We ran PBEsol on HSE06 geometries on the oxygen vacancy adjacent to the oxygen vacancy in α-quartz GeO₂ [P3₁21] (charge -1, spin 1/2, about C2 symmetry, nucleus: Ge with 3 O at 1.80 to 1.82 Å, 2.74 Å from the atom with the most spin, mean of 2 alike) and found that its e²qQ/h of ⁷³Ge is 39.5 MHz and its site spin magnetisation (Voronoi-cell integration) is 0.162 electrons.